At the DFT-r2SCAN level, Sc2CoGe2 in #12 shows a formation energy per atom of -0.8 eV per atom.
At the DFT-r2SCAN level, BaCo2(AsO4)2 in R-3 shows a formation energy per atom of -1.7 eV per atom.
According to DFT-r2SCAN, lithium zirconium nitride (Li2ZrN2) in #164 has a formation energy per atom of -1.3 eV per atom.
According to DFT-r2SCAN, SrIrSiN in #129 has a formation energy per atom of -1.2 eV per atom.
According to DFT-r2SCAN, Sc2TiO5 in #36 has a formation energy per atom of -3.7 eV per atom.
At the DFT-r2SCAN level, Fe14CoAl in #65 shows a formation energy per atom of -0.1 eV per atom.
According to DFT-r2SCAN, sodium metaphosphate (NaPO3) in #2 has a formation energy per atom of -2.4 eV per atom. Measurements on NaPO3 (phase not stated) find a formation enthalpy of -2.503 eV/atom (298 K).
According to r2SCAN+rVV10, CaCuSF in #129 has a formation energy per atom of -2.3 eV per atom.
According to SCAN, MnAl2O4 spinel in Fd-3m has a formation energy per atom of -3.0 eV per atom. Measurements on it find a formation enthalpy of -2100 kJ/mol, or -3.1098 eV/atom (298 K).
According to DFT-r2SCAN, CeFe3B2 in #65 has a formation energy per atom of -0.2 eV per atom.
At the DFT-r2SCAN level, BaMg2O3 in Cmc21 shows a formation energy per atom of -2.8 eV per atom.
At the DFT-r2SCAN level, SrBiO3 in P21/c shows a formation energy per atom of -2.0 eV per atom.